compound, space group, case, functional, remark, result
"free-standing HfO2 slab (parent phase: polar orthorhombic Pca21, orientation: (011), cation layers: 8)", -, "polar axis along c, N substituted for O on the positive face and F for O on the negative face, 1 of each per 37 Å² cell", r²SCAN+rVV10, not checked against measurements; the bare film is only metastable, "energy change from the bare film (per pair of charges put on the faces, taking up HF and NH3 and giving off H2O, negative if favorable) -0.107 eV; change in ionisation energy from the bare film (from the bulk band edge, mean of both faces) 0.20 eV"
"single Ni interstitial in amorphous SiOₓ, x = 1.5", -, "charge state q = 0, arithmetic mean over cells", r2SCAN, the glass is a bond-switching model, net spin moment (at the transition state of migration) 0.0 μB; distance from Ni to its nearest atom (at the transition state of migration) 1.96 Å; strain energy of the glass (at the transition state of migration) 1.25 eV
"β-Si3N4(0001) (6.0 NH2/nm², 6.0 NH/nm²)", -, "O atom (in Cl2OV; bonded to V) of the adsorbed product of the step N-H* + VOCl3 → N-VOCl2* + HCl, areal coverage of 0.67 per square nanometer", r²SCAN on r²SCAN+rVV10 geometries, the product may have lower forms, Bader charge of O (ground state) -0.76 e
bulk LiF, Fm-3m, etch reaction LiF(s) + 2 THF(g) → LiF(THF)2(g), rev-vdW-DF2//r²SCAN+rVV10, only r2SCAN+rVV10 has a lab check's verdict, overall reaction energy per atom removed 1.20 eV